Task: estimate the HSE06 result for tetragonal (P42/nmc) Hf0.5Zr0.5O2 with Bi on 12.5% of the cation sites and compensating vacancies on 3.12% of the O sites (stress-free, one quasi-random Hf14Zr14Bi4O62 cell) (remark: not checked against measurements; the tetragonal cell is distorted, and is tetragonal only on average).
Answer: computed band gap (counting any defect levels) 4.46 eV

Q: What does HSE06 give for the (311) twin boundary in rutile SnO2 (remark: not checked against measurements)?
A: The grain boundary energy is 1.028 J/m².

Task: estimate the B3LYP-D4/C-PCM result for the second transition state in the aqueous cleavage of the Si-H bond of Si(SiH3)2(OH)-H (a cluster model of silicon) by water (3 further explicit waters, in pure water, associative path; at this point: Si-H breaks and H transfer).
Answer: Si-H distance (bond to the leaving group) 1.781 Å and magnitude of the imaginary frequency 601 cm-1

Q: What does rev-vdW-DF2 give for an adlayer of MoCp on Mo(110) (slab cell with a surface area of 1.75 nm²)?
A: The work function (0.6 per nm²) is 4.57 eV, the mean Bader charge per adsorbate (0.6 per nm²) is 0.08 e, the work function (1.7 per nm²) is 4.01 eV, the mean Bader charge per adsorbate (1.7 per nm²) is -0.06 e, the work function (2.9 per nm²) is 3.62 eV and the mean Bader charge per adsorbate (2.9 per nm²) is -0.46 e.